Computed values

Calculations on SiHCl2 adsorbed on Si-terminated CoSi2(111) precovered with 6.3 CH2CHCH2 per nm² (1.12 nm² cell) with RPBE//rev-vdW-DF2 (remark: the same calculation in rev-vdW-DF2 missed its lab check on clean surfaces; the surface itself rearranges; an adsorbed state may be short-lived; the search may have missed a lower arrangement of the layer) yield a ΔE_form with HCl, SiH4 and H2 gases as the energy reference of 0.27 eV.
Calculations on HCOO/Mo(111) with RPBE//rev-vdW-DF2 (remark: the same calculation in rev-vdW-DF2 missed its lab check) yield a ΔE_form with H2O, CH4 and H2 gases as the energy reference of 0.62 eV.
With optB88-vdW//rev-vdW-DF2, we obtain for a SiH2I surface species on C54-TiSi2(131) with Si and Ti in the outermost layer (axis lengths a < b < c) (remark: the same calculation in rev-vdW-DF2 missed its lab check) a ΔE_form with SiH4, HI and H2 gases as the energy reference of -2.58 eV.
Calculations on CHCHCC adsorbed on Mo/N-terminated β-Mo2N(001) with RPBE//rev-vdW-DF2 (remark: the same calculation in rev-vdW-DF2 missed its lab check) yield an E_f (vs. CH4(g), H2(g)) of 5.65 eV.
Calculations on HCO adsorbed on Al-terminated RuAl(100) with RPBE//rev-vdW-DF2 (remark: the same calculation in rev-vdW-DF2 missed its lab check) yield a ΔE_form with CH4, H2O and H2 gases as the energy reference of 1.84 eV.
With HISS, we obtain for an O vacancy near the interface of amorphous Al2O3 on amorphous In3GaZn2O8 (5.2 Å into the amorphous Al2O3 from interface 2, at a site bonded to 3 Al, Fermi level at the VBM of amorphous In3GaZn2O8, against O2 molecules) (remark: one site in one model; not checked against measurements) a formation energy (q = +1) of 3.68 eV and a formation energy (q = 0) of 7.07 eV.
Calculations on Al(CH3)2 adsorbed on Al/Ni-terminated NiAl(110) precovered with 7.5 Cl per nm² (0.94 nm² cell) with r²SCAN+rVV10//rev-vdW-DF2 (remark: the same calculation in rev-vdW-DF2 missed its lab check on clean surfaces; the layer rearranges into a higher form than its reference, and a lower one may exist) yield an energy of formation from Al(s), CH4(g) and H2(g) of 0.19 eV and a coverage-induced change in adsorption energy from the clean surface (positive if weaker) of 0.01 eV.
With r2SCAN, we obtain for interstitial O in amorphous In-Ga-O with an In/Ga atomic ratio of 2/1 (site forming a peroxide O–O dimer in charge state 0, first O bound to In (2.15, 2.15 Å), second to Ga (1.93 Å) and In (2.30 Å), Fermi energy at the conduction band edge, with respect to ½O2) (remark: a learned potential made the glass; not checked against measurements, and a related check on crystals missed; one site in one model) a defect formation energy, q = 0 of 0.97 eV and a defect formation energy, q = -2 of 0.21 eV.
With r²SCAN+rVV10//rev-vdW-DF2, we obtain for Me-amd adsorbed on Ni/Si-terminated NiSi(111) (Me-amd: N,N'-dimethylacetamidinate) (remark: the same calculation in rev-vdW-DF2 missed its lab check) a ΔE_form with CH4, NH3 and H2 gases as the energy reference of 2.70 eV.
With rev-vdW-DF2, we obtain for BH on F-precovered Rh(111) (13.9 F/nm²) (periodic surface cell of 1.01 square nanometres) (remark: this method missed its lab check on clean surfaces; an adsorbed state may be short-lived) an E_f (vs. BH3(g), H2(g)) of -0.78 eV and a coverage-induced change in adsorption energy from the clean surface (positive if weaker) of 1.18 eV.
Calculations on CH3CHCHC/W(110) with optB88-vdW//rev-vdW-DF2 (remark: the same calculation in rev-vdW-DF2 missed its lab check) yield an E_f (vs. CH4(g), H2(g)) of 2.35 eV.
Calculations on Ru(cyclo[CCHCHCHCH])Cp adsorbed on Ru/Si-terminated CsCl-type RuSi(110) with rev-vdW-DF2 (remark: this method missed its lab check) yield an energy of formation from Ru(s), CH4(g) and H2(g) of 10.62 eV.
With optB88-vdW//rev-vdW-DF2, we obtain for SiI2N(CH3)2 bound to the silicon-terminated (10-11) face of hexagonal-phase MoSi2 (remark: the same calculation in rev-vdW-DF2 missed its lab check) a formation energy with gas-phase CH4, NH3, SiH4, HI and H2 molecules as reference of -1.62 eV.
With rev-vdW-DF2, we obtain for CH3CH(C)NC(CH3)NCH(CH)CH3 adsorbed on Co(0001) (remark: this method missed its lab check) a ΔE_form with CH4, NH3 and H2 gases as the energy reference of 7.50 eV.
With optB88-vdW//rev-vdW-DF2, we obtain for Al(CH3CH(CH2)CH3)3Cl adsorbed on Al/Sc-terminated Al3Sc(111) (remark: the same calculation in rev-vdW-DF2 missed its lab check) a formation energy taking Al(s), CH4(g), HCl(g) and H2(g) as the reference states of 4.38 eV.
Calculations on chain-C6 adsorbed on Ni-terminated δ-Ni2Si(100) (axes b < a < c) (chain-C6: a chain of bare carbon atoms) with optB88-vdW//rev-vdW-DF2 (remark: the same calculation in rev-vdW-DF2 missed its lab check) yield an E_f (vs. CH4(g), H2(g)) of 11.27 eV.
Calculations on interstitial O in amorphous In-Ga-O with an In/Ga atomic ratio of 1/2 (at a site where it rests at charge 0 as a peroxide ion, with O bonded to Ga at 2.01 Å, Ga at 2.10 Å, In at 2.45 Å, and O bonded to Ga at 1.94 Å, In at 2.33 Å, Fermi level at the conduction band minimum, against ½O2) with r2SCAN (remark: a learned potential made the glass; not checked against measurements, and a related check on crystals missed; one site in one model) yield a defect formation energy, q = 0 of 0.73 eV and a defect formation energy, q = -2 of -1.26 eV.
Calculations on interstitial O2 in a-InGaZnO with In:Ga:Zn = 4:1:1 (relative to O2 gas with E_F at the conduction band minimum, for a void-adjacent site whose q = 0 configuration is triplet O2 with neither O metal-bound) with DD-PBE0 (remark: a learned potential made the glass; not checked against measurements, and a related check on crystals missed; without dispersion; one site in one model) yield a defect formation energy, q = 0 of 0.65 eV, a defect formation energy, q = -1 of -0.25 eV and a defect formation energy, q = -2 of -0.40 eV.
Calculations on interstitial O in amorphous In-Ga-Zn oxide (In:Ga:Zn = 2:1:1) (at a site where it rests at charge 0 as a peroxide ion, with O bonded to Zn at 2.06 Å, In at 2.18 Å, In at 2.40 Å, and O bonded to In at 2.16 Å, In at 2.19 Å, Zn at 2.28 Å, Fermi level at the conduction band minimum, against ½O2) with HSE06 (remark: a learned potential made the glass; not checked against measurements, and a related check on crystals missed; a single hole may be bound too weakly; one site in one model) yield a defect formation energy, q = -1 of 0.50 eV.
Calculations on CHCHC adsorbed on Si-terminated NiSi2(111) with optB88-vdW//rev-vdW-DF2 (remark: the same calculation in rev-vdW-DF2 missed its lab check) yield an E_f (vs. CH4(g), H2(g)) of 3.98 eV.
Calculations on nitrogen incorporated in place of oxygen in an amorphous oxide of In, Ga and Zn in the atomic ratio 1:2:1 (for E_F at the conduction band minimum and ½N2 and ½O2 reservoirs, at the oxygen site formerly bound to gallium at 1.82 and 1.90 Å and indium at 2.20 Å) with HISS (remark: a learned potential made the glass; not checked against measurements, and a related check on crystals missed; one site in one model) yield a defect formation energy, q = +1 of 6.42 eV and a defect formation energy, q = -1 of 3.54 eV.
Calculations on PO adsorbed on Al-terminated γ-TiAl(110) with rev-vdW-DF2 (remark: this method missed its lab check) yield a ΔE_form with H2O, PH3 and H2 gases as the energy reference of -1.61 eV.
Calculations on interstitial hydrogen near the interface between SiO2 and Si(110) (0.2 Å into the Si from interface 1, bonded to 1 Si at charge +1, bonded to 1 Si at charge -1, Fermi level at the VBM of Si, against H2 molecules) with HSE06 (remark: one site in one model; not checked against measurements) yield a formation energy (q = +1) of 0.24 eV and a formation energy (q = 0) of 1.64 eV.
With optB88-vdW//rev-vdW-DF2, we obtain for SiBr2N(CH3)2 adsorbed on the (10-12) facet of TaSi2 with Si as the terminating layer (remark: the same calculation in rev-vdW-DF2 missed its lab check) a formation energy with gas-phase CH4, NH3, SiH4, HBr and H2 molecules as reference of -1.96 eV.
With optB88-vdW//rev-vdW-DF2, we obtain for CH3CH2CH2 adsorbed on the Al/Ir-terminated IrAl(110) surface (remark: the same calculation in rev-vdW-DF2 missed its lab check) an E_f (vs. CH4(g), H2(g)) of 1.54 eV.
With r²SCAN+rVV10//rev-vdW-DF2, we obtain for CH2CHCHCCHCH/Cu(111) (remark: the same calculation in rev-vdW-DF2 missed its lab check) an E_f (vs. CH4(g), H2(g)) of 7.90 eV.
Calculations on CH2CH2OH/Pt(111) with optB88-vdW//rev-vdW-DF2 (remark: the same calculation in rev-vdW-DF2 missed its lab check) yield a ΔE_form with CH4, H2O and H2 gases as the energy reference of 1.29 eV.
With HSE06 (relaxed in HSE06), we obtain for the O2 interstitial in amorphous In-Zn oxide with a cation ratio of In:Zn = 2:1 (at a site beside a void where it rests at charge 0 as a triplet O2 molecule, with O bonded to Zn at 2.18 Å, In at 2.62 Å, and O bonded to In at 2.59 Å, Fermi level at the conduction band minimum, against O2 gas) (remark: a learned potential made the glass; not checked against measurements, and a related check on crystals missed; without dispersion; one site in one model; includes a lasting rearrangement of the glass) a defect formation energy, q = -1 of 1.09 eV.
With HISS, we obtain for interstitial F in amorphous In-Ga-Zn oxide (In:Ga:Zn = 3:1:2) (at a site where it rests at charge -1 as a fluoride ion, with F bonded to Ga at 2.06 Å, In at 2.07 Å, Zn at 2.35 Å, Fermi level at the conduction band minimum, against ½F2) (remark: a learned potential made the glass; not checked against measurements; one site in one model) a defect formation energy, q = -1 of -3.46 eV.
Calculations on cyclo[CH(SiCl2)CHCHCHCH] adsorbed on Si-terminated ZrSi2(021) (axes c < a < b) with rev-vdW-DF2 (remark: this method missed its lab check) yield a formation energy referenced to gas-phase HCl, SiH4, CH4 and H2 of 2.85 eV.
With RPBE//rev-vdW-DF2, we obtain for Ir(CH3C(O)CC(CH3)O)(acac)2 adsorbed on Ir(111) precovered with 15.5 Si per nm² (1.61 nm² cell, acac: acetylacetonate) (remark: the same calculation in rev-vdW-DF2 missed its lab check on clean surfaces; an adsorbed state may be short-lived) a formation energy taking Ir(s), CH4(g), H2O(g) and H2(g) as the reference states of 21.64 eV.
Calculations on RhI2 adsorbate on Si-terminated RhSi(011) with the MnP structure (lattice axes b < a < c) with optB88-vdW//rev-vdW-DF2 (remark: the same calculation in rev-vdW-DF2 missed its lab check) yield an energy of formation from Rh(s), HI(g) and H2(g) of -3.15 eV.